Calculations on Cs2BaCd2O4 (C2/m) with MS1 yield a calculated direct gap Eg,dir of 1.974 eV.
With evGW0@r²SCAN, we obtain for barium cadmium sulfide (BaCdS2) (R-3m, #166) a calculated direct gap Eg,dir of 4.602 eV.
With hybrid DFT (HSE06), we obtain for intermetallic MgTiIrGa (F-43m, #216) a calculated direct gap Eg,dir of 1.745 eV.
With HISS+SOC, we obtain for BiAsSeTe2 (R-3m, #166) (in the unit cell of BiSbSeTe2) a calculated direct gap Eg,dir of 0.299 eV.
With r²SCAN0, we obtain for potassium indium sulfide (KInS2) (P3m1, #156) a calculated direct gap Eg,dir of 3.663 eV.
Calculations on Al4GaP4As (Imm2) with r²SCAN-L yield a calculated direct gap Eg,dir of 1.875 eV.
Calculations on In5N2P2As (Imm2, #44) with hybrid DFT (HSE06) yield a calculated direct gap Eg,dir of 0.302 eV.
With hybrid DFT (HSE06), we obtain for Ca2NH (dicalcium nitride hydride) (P-3m1, #164) a calculated direct gap Eg,dir of 2.750 eV.
With hybrid DFT (HSE06), we obtain for indium gallium aluminum arsenide (In2GaAl3As6) (P3m1, #156) a calculated direct gap Eg,dir of 1.100 eV.
With hybrid DFT (HSE06), we obtain for Nb2O5 (C2/m) (remark: doubtful: a label or description may not fit the structure that was computed) a calculated direct gap Eg,dir of 4.142 eV. In experiments on Nb2O5 (orthorhombic, Pbam), the band gap is 3.5 eV.
With hybrid DFT (HSE06), we obtain for silver zinc chloride (Ag2ZnCl4) (I-4, #82) a calculated direct gap Eg,dir of 3.846 eV.
Calculations on CdCu2SiSe3Te (Cm, #8) with CAM-B3LYP yield a calculated direct gap Eg,dir of 3.923 eV.
Calculations on scandium gallium aluminum nitride (ScGaAlN3) (P3m1, #156) (+1% [1-100] uniaxial strain, lateral dimensions fixed) with DFT (PBEsol) yield a calculated direct gap Eg,dir of 1.920 eV.
Calculations on MgAu2SiS4 (Pmn2_1, #31) with hybrid DFT (HSE06) yield a calculated direct gap Eg,dir of 2.805 eV.
With hybrid DFT (HSE06), we obtain for Al5N2P2As (Imm2) a calculated direct gap Eg,dir of 2.449 eV.
With hybrid DFT (HSE06), we obtain for LuSbO4 (C2/m, #12) a calculated direct gap Eg,dir of 4.734 eV.